First-principles data

Re2 Zr1 (P63/mmc, No. 194), r2SCAN structure / PBEsol + Boltzmann transport with a constant mean free path (remark: the same calculation in r2SCAN missed its lab check) / ordinary low-field Hall coefficient RH for B ∥ a at 295 K (negative for electrons): -0.607 ×10⁻¹⁰ m³/C / low-field ordinary Hall coefficient RH at 295 K for B ∥ c: 3.25 ×10⁻¹⁰ m³/C / ordinary ⟨RH⟩ (295 K, B → 0, orientation average): 0.681 ×10⁻¹⁰ m³/C
Ni2 Si2 Zr1 (I4/mmm, No. 139), r2SCAN structure / r²SCAN + SOC + Boltzmann transport with a constant mean free path (remark: the same calculation in r2SCAN missed its lab check) / ordinary low-field Hall coefficient RH for B ∥ a at 295 K (negative for electrons): 0.984 ×10⁻¹⁰ m³/C / low-field ordinary Hall coefficient RH at 295 K for B ∥ c: 0.196 ×10⁻¹⁰ m³/C / ordinary ⟨RH⟩ (295 K, B → 0, orientation average): 0.721 ×10⁻¹⁰ m³/C
As7 Lu2 Ni12 (P-6, No. 174), r2SCAN structure / r²SCAN + SOC + Boltzmann transport with a constant mean free path (remark: the same calculation in r2SCAN missed its lab check; so anisotropic that a polycrystal's value can lie far from the mean) / ordinary low-field Hall coefficient RH for B ∥ a at 295 K (negative for electrons): 5.21 ×10⁻¹⁰ m³/C / low-field ordinary Hall coefficient RH at 295 K for B ∥ c: 16.3 ×10⁻¹⁰ m³/C / ordinary ⟨RH⟩ (295 K, B → 0, orientation average): 8.92 ×10⁻¹⁰ m³/C
C2 Co1 Y1 (Amm2, No. 38), axes a < b < c / PBEsol + Boltzmann transport with electron-phonon scattering (remark: the same calculation in r2SCAN missed its lab check on Hall coefficients for a constant mean free path; the functionals disagree on the Hall coefficient's sign) / ordinary low-field Hall coefficient RH for B ∥ a at 295 K (negative for electrons): 5.71 ×10⁻¹⁰ m³/C / ordinary Hall coefficient R0 at 295 K in a weak field parallel to b (negative for electron-like carriers): 2.95 ×10⁻¹⁰ m³/C / low-field ordinary Hall coefficient RH at 295 K for B ∥ c: -6.46 ×10⁻¹⁰ m³/C / ordinary ⟨RH⟩ (295 K, B → 0, orientation average): 0.734 ×10⁻¹⁰ m³/C / Hall mobility μH limited by electron-phonon scattering (T = 295 K, from orientationally averaged quantities): 1.6 cm² V⁻¹ s⁻¹
LaI2 (I4/mmm), r2SCAN structure / PBEsol + Boltzmann transport with a constant relaxation time (remark: the same calculation in r2SCAN missed its lab check on Hall coefficients for a constant mean free path; without dispersion, so weakly bound layers or chains may lie too far apart; the mean Hall coefficient's sign depends on the scattering that is assumed; so anisotropic that a polycrystal's value can lie far from the mean; numerically unsure, as it hardly conducts in one direction) / ordinary low-field Hall coefficient RH for B ∥ a at 295 K (negative for electrons): -5.05 ×10⁻¹⁰ m³/C / low-field ordinary Hall coefficient RH at 295 K for B ∥ c: 6.17 ×10⁻¹⁰ m³/C / ordinary ⟨RH⟩ (295 K, B → 0, orientation average): -1.31 ×10⁻¹⁰ m³/C
1T'-TaTe2 (C2/m), r2SCAN structure, axes b < c < a / PBEsol + Boltzmann transport with a constant mean free path (remark: the same calculation in r2SCAN missed its lab check; without dispersion, so weakly bound layers or chains may lie too far apart; so anisotropic that a polycrystal's value can lie far from the mean) / ordinary ⟨RH⟩ (295 K, B → 0, orientation average): -3.68 ×10⁻¹⁰ m³/C
Ir1 P1 Sr1 (P213, No. 198), r2SCAN structure / LAK + Boltzmann transport with a constant mean free path (remark: the same calculation in r2SCAN missed its lab check) / low-field ordinary Hall constant at 295 K (positive if hole-like): 9.68 ×10⁻¹⁰ m³/C
BaPtSb (P-6m2), r2SCAN structure / LAK + Boltzmann transport with a constant mean free path (remark: the same calculation in r2SCAN missed its lab check; without dispersion, so weakly bound layers or chains may lie too far apart; so anisotropic that a polycrystal's value can lie far from the mean) / ordinary low-field Hall coefficient RH for B ∥ a at 295 K (negative for electrons): 7.21 ×10⁻¹⁰ m³/C / low-field ordinary Hall coefficient RH at 295 K for B ∥ c: 5.64 ×10⁻¹⁰ m³/C / ordinary ⟨RH⟩ (295 K, B → 0, orientation average): 6.69 ×10⁻¹⁰ m³/C
413 MAX phase AlTi4N3, r2SCAN structure / LAK + Boltzmann transport with a constant mean free path (remark: the same calculation in r2SCAN missed its lab check; a component's sign depends on the scattering that is assumed) / ordinary low-field Hall coefficient RH for B ∥ a at 295 K (negative for electrons): 3.17 ×10⁻¹⁰ m³/C / low-field ordinary Hall coefficient RH at 295 K for B ∥ c: -17.2 ×10⁻¹⁰ m³/C / ordinary ⟨RH⟩ (295 K, B → 0, orientation average): -3.60 ×10⁻¹⁰ m³/C
In3 Pt2 (P-3m1, No. 164) / r²SCAN + Boltzmann transport with electron-phonon scattering (remark: this method missed its lab check on Hall coefficients for a constant mean free path) / ordinary low-field Hall coefficient RH for B ∥ a at 295 K (negative for electrons): 5.40 ×10⁻¹⁰ m³/C / low-field ordinary Hall coefficient RH at 295 K for B ∥ c: 5.75 ×10⁻¹⁰ m³/C / ordinary ⟨RH⟩ (295 K, B → 0, orientation average): 5.52 ×10⁻¹⁰ m³/C / Hall mobility μH limited by electron-phonon scattering (T = 295 K, from orientationally averaged quantities): 61 cm² V⁻¹ s⁻¹
Pu2C3-type Y2C3, r2SCAN structure / LAK + Boltzmann transport with a constant mean free path (remark: the same calculation in r2SCAN missed its lab check) / low-field ordinary Hall constant at 295 K (positive if hole-like): 15.2 ×10⁻¹⁰ m³/C
Ba1 Ge12 Pt4 (Im-3, No. 204), r2SCAN structure / PBEsol + Boltzmann transport with a constant relaxation time (remark: the same calculation in r2SCAN missed its lab check on Hall coefficients for a constant mean free path) / low-field ordinary Hall constant at 295 K (positive if hole-like): 2.84 ×10⁻¹⁰ m³/C
Ba1 Pd1 Si3 (I4mm, No. 107), r2SCAN structure / PBEsol + Boltzmann transport with a constant relaxation time (remark: the same calculation in r2SCAN missed its lab check on Hall coefficients for a constant mean free path) / ordinary low-field Hall coefficient RH for B ∥ a at 295 K (negative for electrons): 2.12 ×10⁻¹⁰ m³/C / low-field ordinary Hall coefficient RH at 295 K for B ∥ c: 3.09 ×10⁻¹⁰ m³/C / ordinary ⟨RH⟩ (295 K, B → 0, orientation average): 2.44 ×10⁻¹⁰ m³/C
SrPtAs (P63/mmc), r2SCAN structure / LAK + Boltzmann transport with a constant relaxation time (remark: the same calculation in r2SCAN missed its lab check on Hall coefficients for a constant mean free path; so anisotropic that a polycrystal's value can lie far from the mean) / ordinary low-field Hall coefficient RH for B ∥ a at 295 K (negative for electrons): 2.80 ×10⁻¹⁰ m³/C / low-field ordinary Hall coefficient RH at 295 K for B ∥ c: 5.30 ×10⁻¹⁰ m³/C / ordinary ⟨RH⟩ (295 K, B → 0, orientation average): 3.63 ×10⁻¹⁰ m³/C
delafossite CoPtO2, r2SCAN structure / PBEsol + Boltzmann transport with a constant mean free path (remark: the same calculation in r2SCAN missed its lab check; the mean Hall coefficient's sign depends on the scattering that is assumed; may not be converged; so anisotropic that a polycrystal's value can lie far from the mean; numerically unsure, as it hardly conducts in one direction) / ordinary low-field Hall coefficient RH for B ∥ a at 295 K (negative for electrons): -6.85 ×10⁻¹⁰ m³/C / low-field ordinary Hall coefficient RH at 295 K for B ∥ c: 0.401 ×10⁻¹⁰ m³/C / ordinary ⟨RH⟩ (295 K, B → 0, orientation average): -4.43 ×10⁻¹⁰ m³/C
C1 Ga1 Y3 (Pm-3m, No. 221), r2SCAN structure / r²SCAN + SOC + Boltzmann transport with a constant mean free path (remark: the same calculation in r2SCAN missed its lab check; its Fermi surface is small, so slight doping could change this greatly) / low-field ordinary Hall constant at 295 K (positive if hole-like): -192 ×10⁻¹⁰ m³/C
B1 Co1 W1 (Pnma, No. 62), r2SCAN structure, axes b < a < c / PBEsol + Boltzmann transport with a constant relaxation time (remark: the same calculation in r2SCAN missed its lab check on Hall coefficients for a constant mean free path) / ordinary low-field Hall coefficient RH for B ∥ a at 295 K (negative for electrons): 5.88 ×10⁻¹⁰ m³/C / ordinary Hall coefficient R0 at 295 K in a weak field parallel to b (negative for electron-like carriers): 6.97 ×10⁻¹⁰ m³/C / low-field ordinary Hall coefficient RH at 295 K for B ∥ c: -16.5 ×10⁻¹⁰ m³/C / ordinary ⟨RH⟩ (295 K, B → 0, orientation average): -1.22 ×10⁻¹⁰ m³/C
Hf1 Sb2 (Pnnm, No. 58), r2SCAN structure, axes c < a < b / HSE06 + Boltzmann transport with a constant mean free path (remark: the same calculation in r2SCAN missed its lab check; the mean Hall coefficient's sign depends on the scattering that is assumed; so anisotropic that a polycrystal's value can lie far from the mean) / ordinary low-field Hall coefficient RH for B ∥ a at 295 K (negative for electrons): 46.9 ×10⁻¹⁰ m³/C / ordinary Hall coefficient R0 at 295 K in a weak field parallel to b (negative for electron-like carriers): 51.5 ×10⁻¹⁰ m³/C / low-field ordinary Hall coefficient RH at 295 K for B ∥ c: 11.7 ×10⁻¹⁰ m³/C / ordinary ⟨RH⟩ (295 K, B → 0, orientation average): 36.7 ×10⁻¹⁰ m³/C
Cl1 H1 Sc1 (R-3m, No. 166), r2SCAN structure / r²SCAN + Boltzmann transport with a constant mean free path (remark: this method missed its lab check; without dispersion, so weakly bound layers or chains may lie too far apart; a component's sign depends on the scattering that is assumed; so anisotropic that a polycrystal's value can lie far from the mean; numerically unsure, as it hardly conducts in one direction) / ordinary low-field Hall coefficient RH for B ∥ a at 295 K (negative for electrons): -86.6 ×10⁻¹⁰ m³/C / low-field ordinary Hall coefficient RH at 295 K for B ∥ c: -22.3 ×10⁻¹⁰ m³/C / ordinary ⟨RH⟩ (295 K, B → 0, orientation average): -65.2 ×10⁻¹⁰ m³/C
Ni3S2 (R32), r2SCAN structure / PBEsol + Boltzmann transport with a constant relaxation time (remark: the same calculation in r2SCAN missed its lab check on Hall coefficients for a constant mean free path) / ordinary low-field Hall coefficient RH for B ∥ a at 295 K (negative for electrons): -0.787 ×10⁻¹⁰ m³/C / low-field ordinary Hall coefficient RH at 295 K for B ∥ c: -1.63 ×10⁻¹⁰ m³/C / ordinary ⟨RH⟩ (295 K, B → 0, orientation average): -1.07 ×10⁻¹⁰ m³/C
MnP-type PtGe (Pnma, No. 62), r2SCAN structure, axes b < a < c / HSE06 + Boltzmann transport with a constant mean free path (remark: the same calculation in r2SCAN missed its lab check; the mean Hall coefficient's sign depends on the scattering that is assumed) / ordinary low-field Hall coefficient RH for B ∥ a at 295 K (negative for electrons): 0.200 ×10⁻¹⁰ m³/C / ordinary Hall coefficient R0 at 295 K in a weak field parallel to b (negative for electron-like carriers): -3.44 ×10⁻¹⁰ m³/C / low-field ordinary Hall coefficient RH at 295 K for B ∥ c: 0.139 ×10⁻¹⁰ m³/C / ordinary ⟨RH⟩ (295 K, B → 0, orientation average): -1.03 ×10⁻¹⁰ m³/C
NiAs-type PtBi (P63/mmc, No. 194) / RPBE + Boltzmann transport with electron-phonon scattering (remark: the same calculation in r2SCAN missed its lab check on Hall coefficients for a constant mean free path) / ordinary low-field Hall coefficient RH for B ∥ a at 295 K (negative for electrons): -1.08 ×10⁻¹⁰ m³/C / low-field ordinary Hall coefficient RH at 295 K for B ∥ c: -0.918 ×10⁻¹⁰ m³/C / ordinary ⟨RH⟩ (295 K, B → 0, orientation average): -1.03 ×10⁻¹⁰ m³/C / Hall mobility μH limited by electron-phonon scattering (T = 295 K, from orientationally averaged quantities): 8.3 cm² V⁻¹ s⁻¹
hexagonal RhB, r2SCAN structure / r²SCAN + Boltzmann transport with a constant relaxation time (remark: this method missed its lab check on Hall coefficients for a constant mean free path; a component's sign depends on the scattering that is assumed) / ordinary low-field Hall coefficient RH for B ∥ a at 295 K (negative for electrons): 3.11 ×10⁻¹⁰ m³/C / low-field ordinary Hall coefficient RH at 295 K for B ∥ c: 0.654 ×10⁻¹⁰ m³/C / ordinary ⟨RH⟩ (295 K, B → 0, orientation average): 2.29 ×10⁻¹⁰ m³/C
Au7 Rb4 Sn2 (R-3m, No. 166), r2SCAN structure / HSE06 + Boltzmann transport with a constant relaxation time (remark: the same calculation in r2SCAN missed its lab check on Hall coefficients for a constant mean free path) / ordinary low-field Hall coefficient RH for B ∥ a at 295 K (negative for electrons): -4.95 ×10⁻¹⁰ m³/C / low-field ordinary Hall coefficient RH at 295 K for B ∥ c: -28.8 ×10⁻¹⁰ m³/C / ordinary ⟨RH⟩ (295 K, B → 0, orientation average): -12.9 ×10⁻¹⁰ m³/C